With Stillinger-Weber (force field), we obtain for Cd5HgSe3Te3 in Cm a K0 of 47 GPa. With PET-OMAD-S (machine-learned potential), we obtain for ordered Zr0.5Ti0.5Si in P21/m a K0 of 140 GPa. Calculations on K2Pb2Si2O7 in P-3 with MACE-MPA-0 (machine-learned potential) yield a K0 of 41 GPa. With SevenNet-0 (machine-learned potential), we obtain for PbCdTe2 in R-3m a K0 of 40 GPa. Calculations on YGaAlN3 in Cm with SevenNet-0 (machine-learned potential) yield a K0 of 133 GPa. Calculations on ordered Cd0.25Hg0.75Te in P-43m with PBE+D3 yield a K0 of 39 GPa. With PET-OMAD-S (machine-learned potential), we obtain for ZrTiSiGe in Pm a K0 of 132 GPa. With MACE-MPA-0 (machine-learned potential), we obtain for ZrTaNbN3 in Cm a K0 of 310 GPa. Calculations on Cd2Zn2TeSe3 in R3m with Stillinger-Weber (force field) yield a K0 of 59 GPa. In the lab, Sn3N4 (γ, spinel, Fd-3m) shows a bulk modulus of 149 GPa (equation of state). Calculations on β-tin nitride with r²SCAN yield a K0 of 126 GPa. Calculations on Ga3In2AsSb4 in Cm with PET-OMat-S (machine-learned potential) yield a K0 of 43 GPa. Calculations on TiWV2Ge8 in C222 with MACE-MPA-0 (machine-learned potential) yield a K0 of 152 GPa. With GGA-PBEsol, we obtain for ordered Mg0.5Zn0.5O in P-4m2 a K0 of 131 GPa. With GGA-PBEsol, we obtain for CrAsBr in R3m a K0 of 39 GPa. Calculations on ScTaGaAl in Pmm2 with MACE-MPA-0 (machine-learned potential) yield a K0 of 121 GPa. Calculations on ZrTiP2Cl2 in Pm with rVV10 yield a K0 of 33 GPa.